[DFT-r2SCAN] Cd8LuS9 [Cm], near configuration: shortest distance between the two Lu atoms = 4.209 Å
[DFT-PBEsol] Sr5LuO12 [Cm], close pair: shortest distance between the two Lu atoms = 2.991 Å
[DFT-r2SCAN] As6Ca5LuSr3 [C2/m], near configuration: shortest distance between the two Lu atoms = 3.639 Å